DFT results

W4K3O12 (Im-3m) | r2SCAN | E_f: -2.34 eV/atom
BaSrTi2O6 (110) [I4mm] [perovskite (100)] covered by In (101) [I4/mmm] | r2SCAN+rVV10 | minimum interfacial distance: 2.37 Å | dipole-induced potential shift at the interface: -0.138 eV
ZnS (110) [F-43m]/La2Zr2O7 (110) [Fd-3m] junction | r2SCAN+rVV10 with HSE06 band edges | band offset VBM(ZnS) − VBM(La2Zr2O7): 1.49 eV | band offset CBM(ZnS) − CBM(La2Zr2O7): -0.649 eV
RhSi on ZnS(001) | r2SCAN with HSE06 band edges (remark: this method failed a lab check: a barrier's change between two contacts on one III–V crystal; this method failed a lab check: a barrier's change between two nitrides or other such compounds on Si or Ge) | Schottky barrier height for electrons: 1.36 eV | Schottky barrier height for holes: 2.00 eV